Calculated properties

Within LAK on r²SCAN geometries, an O atom (bonded to 2 Ga and 1 Zn; 3.92 Å from the defect) at interstitial H (charge -1; as a hydroxyl; nearest metals Zn at 2.3 Å, Zn at 2.5 Å, Zn at 2.6 Å, In at 2.7 Å and Ga at 3.3 Å) in a-InGaZnO4 (remark: such values missed their lab check; a learned potential made the glass; it may ionize in a larger cell; metals trap two of the electrons, and in HSE06 such forms are almost never as stable as charge +1) is found to have a C_Q(¹⁷O) of 5.06 MHz.